Calculated properties

Task: estimate the HSE06 hybrid DFT result for N on O's site near the interface of amorphous HfO2 on amorphous SiO2 (1.3 Å into the amorphous HfO2 from interface 1, at a site bonded to 3 Hf) (remark: one site in one model; includes a wider rearrangement of the stack; this method missed its lab check).
Answer: transition level above valence band of amorphous HfO2 (+2/-1) 2.18 eV, transition level below conduction band of amorphous HfO2 (+2/-1) 3.38 eV, transition level above valence band of amorphous SiO2 (+2/-1) 2.99 eV and transition level below conduction band of amorphous SiO2 (+2/-1) 4.48 eV

Q: What does rev-vdW-DF2 give for the band of the O-H stretch of hydrogen-bonded OH bonded to Ge (one mode per cell) at the reacting site after the step Ge-O-H* + HfCl4 → Ge-O-HfCl3* + HCl (earlier: GeCl4 binds at O-H and loses Cl as HCl, then H2O replaces the grafted group's Cl with OH, releasing HCl (three times)) on α-cristobalite SiO2(101) surface with 4.9 single silanol groups per nm² (cell area 1.6 nm²) (remark: not checked against measurements; the product may have lower forms)?
A: The infrared intensity (per cell, field normal to the surface) is 10 km/mol.